| compound | symmetry | system | method | remark | result |
|---|---|---|---|---|---|
| Pb2MgZnSe4 | Pm | - | r2SCAN | - | m_h* (harmonic average over directions) 0.656 m_0 |
| skippenite (Bi2Se2Te) | - | +4.5% isotropic strain within the (11-20) plane | r2SCAN+D3(BJ) | - | m_h* (harmonic average over directions) 0.441 m_0; strain energy E_s 20.52 meV/atom; average in-plane stress (tensile positive) 2.121 GPa |
| RbLaSe2 | R-3m | on the lattice of RbLaS2 | r2SCAN | - | m_h* (harmonic average over directions) 0.616 m_0; G_VRH 25.30 GPa; Young's modulus (Voigt–Reuss–Hill average) 65.85 GPa; elastic constant C11 92.59 GPa; elastic constant C12 34.07 GPa |
| GeS2 | P41212 | - | r2SCAN | - | m_h* (harmonic average over directions) 0.859 m_0 |
| C12H8AuN5O3 | C2 | - | r2SCAN+D4+SOC | doubtful | m_h* (harmonic average over directions) 2.131 m_0 |
| Ga6AlPSb6 | Imm2 | (001)-plane biaxial strain: -3%, cell clamped out of plane | r2SCAN | - | m_h* (harmonic average over directions) 0.181 m_0; strain energy E_s 22.10 meV/atom; average in-plane stress (tensile positive) -4.599 GPa |
| As2SeSBr2 | Pm | - | PBEsol | - | m_h* (harmonic average over directions) 1.040 m_0 |
| RaAs2O6 | P-31m | +0.8% uniaxial strain along [1-100] | r2SCAN | doubtful | m_h* (harmonic average over directions) 2.253 m_0 |
| LaInSe2 | R3m | - | vdW-DF | - | m_h* (harmonic average over directions) 0.349 m_0 |
| BeAg2SiTe3S | P1 | - | rSCAN | - | m_h* (harmonic average over directions) 0.280 m_0 |
| SrPbH2O2ClBr | P3m1 | +1.6% [11-20] uniaxial strain, lateral dimensions fixed | PBEsol | - | m_h* (harmonic average over directions) 1.804 m_0; strain energy E_s 0.706 meV/atom; σ (uniaxial, tension positive) 0.975 GPa |
| CsNa2TaSe3O | Cm | at 1 gigapascals | r2SCAN | - | m_h* (harmonic average over directions) 1.171 m_0 |
| BaTl2Se2O8 | R-3m | +1.8% [0001]/[11-20] shear strain | HSE06 | doubtful | m_h* (harmonic average over directions) 2.508 m_0 |
| Cs2SeS2 | Cmc21 | -3% [001] uniaxial strain, lateral dimensions fixed | r2SCAN | - | m_h* (harmonic average over directions) 3.033 m_0; strain energy E_s 2.534 meV/atom; σ (uniaxial, tension positive) -0.696 GPa |
| B5PAs3Sb | R3m | +1% isotropic strain within the (0001) plane | TASK | - | m_h* (harmonic average over directions) 0.237 m_0 |
| CsAgAu2Se2 | C2/m | - | PBEsol | - | m_h* (harmonic average over directions) 0.414 m_0; G_VRH 6.90 GPa; Young's modulus (Voigt–Reuss–Hill average) 17.50 GPa; isotropic Poisson ratio (VRH) 0.269; longitudinal wave speed c_L in a polycrystal 1.745 km s⁻¹ |
| Mg3WN4 | I-42m | - | PBEsol | - | m_h* (harmonic average over directions) 2.688 m_0; G_VRH 61.10 GPa; Young's modulus (Voigt–Reuss–Hill average) 158.6 GPa; elastic constant C11 185.7 GPa; elastic constant C12 99.41 GPa |
| Cd4SnSe5 | I-4 | - | HSE06 | doubtful | m_h* (harmonic average over directions) 5.255 m_0 |
| SnGeSi6 | I-4 | -1.2% isotropic strain within the (100) plane | PBEsol | doubtful: the gap is so narrow that the bands may be inverted | m_h* (harmonic average over directions) 0.187 m_0 |
| C14H24Ge2 | C2/m | - | LDA | doubtful | m_h* (harmonic average over directions) 7.332 m_0 |
| AlSiSbN4 | R3 | - | LDA | - | m_h* (harmonic average over directions) 1.470 m_0 |
| Ba2YInAg2S2Se4 | C2/m | uniaxial strain ∥ [100]: -0.75% | PBEsol | - | m_h* (harmonic average over directions) 0.429 m_0; strain energy E_s 0.237 meV/atom; σ (uniaxial, tension positive) -0.410 GPa |
| Na2TlPSe4 | I-42m | - | optPBE-vdW | doubtful | m_h* (harmonic average over directions) 1.538 m_0 |
| Mg2TaN3 | C2/c | uniaxial strain ∥ [010]: +1.5% | r2SCAN | - | m_h* (harmonic average over directions) 0.608 m_0; strain energy E_s 0.975 meV/atom; σ (uniaxial, tension positive) 1.838 GPa |